First-principles data

Calculations on the Si–H complex (Si_N–H_i) in beta-Si3N4 (3-coordinate N site, mean N–Si bond length 1.74 Å, spin-only moments 0 μB (charge 0) and 1 μB (charge -1)) with r2SCAN + one-dimensional multiphonon theory with HSE06 coupling (remark: one charge is never the lowest (negative U); one vibration describes it poorly; from an extrapolated curve; other routes probably dominate; such values missed their lab check badly, and real capture can be far faster) yield a direct multiphonon capture cross-section at 300 K (hole capture at charge -1) of 1.2e-24 cm².